InB3P3Sb (R3m)
functional: HISS
volume: 16.1 Å³/atom

AsOF (Cc)
functional: DD-RSH-CAM
calculated band gap: 6.96 eV

PrIrPt (Imma), [100] axis strained uniaxially by -3%
functional: vdW-DF-cx+U+SOC
density of states within about 0.2 eV of the Fermi level: 0.627 states/eV per atom
largest spin moment on one atom: 1.899 μB
largest orbital moment on one atom, in size: 2.013 μB

MnFePtGa (F-43m)
functional: r2SCAN
remark: doubtful
volume: 13.7 Å³/atom

Ga5PAs4 (I-4)
functional: PBEsol
lowest optical phonon at the zone centre (negative if imaginary): 89.24 cm⁻¹

Ba2BeN2 (I4/mmm)
functional: r2SCAN+D4
lowest optical phonon at the zone centre (negative if imaginary): 71.36 cm⁻¹

AlNbO4 (Cmmm)
functional: LDA
mean electron mass: 0.84 m_e

WCu2Ni (Pmmm)
functional: HSEsol+SOC
density of states within about 0.2 eV of the Fermi level: 0.427 states/eV per atom

NBrCl (P-1), +0.8% equibiaxial strain in (100)
functional: HSE06+D3
calculated band gap: 3.24 eV

K2SnTaO6 (Fm-3m)
functional: SevenNet-l3i5 (machine-learned potential)
lowest optical phonon at the zone centre (negative if imaginary): 127.2 cm⁻¹

Ag4PbSiS6 (Cm)
functional: PBEsol
shear modulus (Hill average): 12.28 GPa
Young's modulus (Hill average): 34.41 GPa
highest zone-centre vibration of the computed cell: 511.5 cm⁻¹
energy of mixing from Ag2PbS3 and Ag2SiS3 in the Cmc21 structure: 3.551 meV/atom
Poisson's ratio (Hill average): 0.401
longitudinal speed of sound in a polycrystal: 3.748 km/s

HfTi4NbN6 (P4/mmm)
functional: HSE06
calculated band gap: 0.00 eV